| Formula | Symmetry | Case | Functional | Remark | Result |
|---|---|---|---|---|---|
| TlSr2AsI2 | P-6m2, No. 187 | +0.75% (0001) biaxial strain | HSE06 | - | theoretical direct band gap 1.139 eV |
| ordered Cd0.5Zn0.5SiO3 | R3, No. 146 | +4.5% (0001) biaxial strain | PBEsol | - | strain energy Es 54.00 meV per atom; avg. in-plane stress (+ = tension) 18.84 GPa |
| LuInO3 | R32, No. 155 | fixed GaLuO3 cell | r2SCANh | - | theoretical Eg 4.33 eV |
| sodium disilicate | Ccc2, No. 37 | +1% (001) biaxial strain, out-of-plane dimension fixed | PBE | - | strain energy Es 1.130 meV per atom; avg. in-plane stress (+ = tension) 1.558 GPa |
| Cr4InAuS8 | F-43m, No. 216 | - | HSEsol | - | magnetic moment per atom 0.86 μ_B/atom |
| rocksalt aluminum arsenide | Fm-3m, No. 225 | - | LDA | doubtful: it includes the strain energy of another functional's geometry | E − EZB 210.2 meV per atom |
| PbAgAs | P4_2/mmc, No. 131 | - | PBEsol | - | density 7.886 g/cm³; mean distance to the closest neighbouring atom 2.622 Å; cell parameter a 4.877 Å; c lattice constant 6.905 Å; ⟨dNN⟩ (Ag site, 2-fold coordination) 2.438 Å |
| disilicon carbide | P-3m1, No. 164 | - | GFN1-xTB (tight binding) | - | DOS within ~0.2 eV of EF 0.585 states/eV per atom |